DFT results

We ran r²SCAN on the Vac_In (q = 0) defect (site 5 of 5) in In5GaAs3Sb3 (space group P3m1) (36-atom host supercell) and found that its average displacement of first-nearest-neighbor atoms away from the defect site is -0.675 Å and its maximum host-atom displacement is 2.441 Å.
We ran PBEsol on the (11-20) surface plane of Mg2Pb3S4Se (space group R-3m) (slab thickness = 4.0 Å) and found that its E_vac − E_VBM is 5.34 eV.
When the Ag_Mn defect in τ-manganese aluminum (space group P4/mmm) (sublattice concentration 1/16) is calculated with r2SCAN+rVV10, the mean density of states in a window of roughly ±0.4 eV centred on EF is 0.515 states/eV per atom, the spin polarization near EF is -35.17 % and the largest local magnetic moment (spin contribution) is 3.072 Bohr magnetons.
When the O_i (q = 0) defect in La4RhPd (space group P4/mcc) (24-atom host supercell) is calculated with PBEsol (remark: doubtful: the average over energy may be far from the value at the Fermi level itself, and can even change the other way), the mean density of states in a window of roughly ±0.4 eV centred on EF is 1.122 states/eV per atom.
When the Br_F defect in a sheet of copper(III) fluoride (sublattice concentration 1/24) is calculated with r²SCAN (remark: doubtful: two programs disagree under PBEsol), the substitution energy is 1.65 eV.
When the (110) surface plane of ScIrCoIn (space group F-43m) (slab thickness = 4.4 Å) is calculated with PBEsol+DMFT, the largest persistent d-electron local moment in the paramagnet is 0.852 Bohr magnetons, the largest instantaneous d-shell magnetic moment is 1.569 Bohr magnetons and the QP mass enhancement is 2.167.
We ran PBEsol on Ti2TaMn (space group P4/mmm) and found that its mean density of states in a window of roughly ±0.4 eV centred on EF is 1.093 states/eV per atom.
When CuAg3Sn2S4Se2 (space group P1) is calculated with PBEsol, the energy of mixing ΔE_mix (reference states: Ag2SnS2Se and Cu2SnS2Se, both in space group Cmc21) is 0.978 meV/atom.